DFT results

| Compound | Case | Functional | Remark | Result |
|---|---|---|---|---|
| amorphous Ga-Zn mixed oxide with a molar Ga-to-Zn ratio of 2:1 | O atom (bonded to 1 Ga and 2 Zn; 2.10 Å from the defect) at an O vacancy with one H 3.6 Å away (charge -1; as H on metal; the missing O was bonded to 2 Ga and 1 Zn; the metals nearest to the vacant site are Ga at 1.5 Å, Ga at 1.6 Å, Zn at 2.1 Å, Ga at 3.2 Å and Ga at 3.2 Å) | HSE06 on r2SCAN geometries | such values missed their lab check; a learned potential made the glass; metals trap two of the electrons; includes a lasting rearrangement of the glass | C_Q(¹⁷O) 4.43 MHz |
| NH2/NH-terminated β-Si3N4(0001) (6.0 NH2/nm², 6.0 NH/nm²) | etch step (*N)2(*NH)Si(CH3) + HCl(g) → (*N)2(*NH)SiCl + CH4(g) (HCl replacing CH3), in-plane cell area of 1.50 nm² | transition-state theory on HSE06-D3(BJ)//r2SCAN+rVV10 | r2SCAN+rVV10 missed its lab check on barriers; a higher saddle may lie on the way; a proton is already shared or passed in the adsorbed state; the saddle may be that of another motion | log10 k (k in s⁻¹, reaction from the adsorbed state, 25 °C) -20.7; log10 k (k in s⁻¹, reaction from the adsorbed state, 250 °C) -5.6; log10 k (k in s⁻¹, reaction from the adsorbed state, 600 °C) 2.4 |